compound; symmetry; method; mean distance from the Se site to its 6 nearest neighbours [Å]
monoclinic Sn4PbGeSe6; C2/m, no. 12; r²SCAN; 2.997